Computed values

## HfIn4Ta (space group P4/mmm)
r2SCAN-L results
volume: 22.6 Å³ per atom

## Br5Cs2Rb2Tl (space group C2)
HSE12s results
shear modulus (Hill average): 5.97 GPa
Young's modulus (Hill average): 15.36 GPa
highest zone-centre vibration of the computed cell: 89.92 cm⁻¹
energy of mixing from Cs4TlBr5 and Rb4TlBr5 in the I4 structure: 4.569 meV/atom
Poisson's ratio (Hill average): 0.286
longitudinal speed of sound in a polycrystal: 2.258 km/s

## Cu4LiZr (space group F-43m)
PET-MAD-S 1.6 (machine-learned potential) results
remark: without LO-TO splitting
highest zone-center phonon: 357 cm⁻¹

## AuCs2H (space group R-3m)
WC results
lowest optical phonon at the zone centre (negative if imaginary): 45.40 cm⁻¹

## Cu2CdTiS2Se2 (space group C2)
PBEsol results
remark: without LO-TO splitting
highest zone-center phonon: 405 cm⁻¹

## LiCdPTe4 (space group I-4)
PET-OMat-S (machine-learned potential) results
formation energy: -0.24 eV per atom

## K2UO4 (space group I4/mmm)
HSE06 results
calculated band gap: 3.98 eV

## lead hafnate (space group R3m)
r2SCAN results
formation energy: -2.76 eV per atom